Computed values

Mn in the core of the Σ13 (431)[-111] STGB in FCC Cu, substituting for Cu, 3.07 solute atoms per nm² / LDA + Landauer transport (remark: the same calculation in r2SCAN missed its lab check on pure metals' clean boundaries; the functionals differ widely on the added resistance; what a magnetic solute adds depends strongly on the functional; may not be converged) / change in specific resistance relative to the clean grain boundary 0.097 fΩ m² / specific resistance 0.234 fΩ m² / average electron reflection coefficient 21.4 % / Landauer–Büttiker conductance per unit area 0.9115 ×10¹⁵ S/m²
XeF2 adsorbate on clean α-quartz SiO2(0001), siloxane-terminated, coverage 0.70 per nm², intact / HSE06-D3//r2SCAN+rVV10 (remark: not checked against measurements) / E_slab+ads − E_slab − E_ads,free -0.35 eV
Mo(110), with half a layer of O in threefold hollows (2×1), O atom (bonded to H and C; donating an H bond to O) of intact adsorbed acetic acid, coverage 0.89 per nm² / r2SCAN on r2SCAN+rVV10 geometries / ground-state QTAIM charge of O -1.21 e / final-state Bader charge of O, including the core-hole charge -0.73 e / Bader electrons gained by the adsorbate upon core-hole creation (overestimates the charge transfer) 0.65
clean TiN(100), recoil ejection of N from the surface, kick along the outward normal to the N atom, which has 5 N-Ti bonds to the surface and is outermost, 0.71 nm² cell at 0 K / DFT (r2SCAN) (remark: not checked against measurements) / unrelaxed removal energy of neutral N (all atoms fixed) 8.37 eV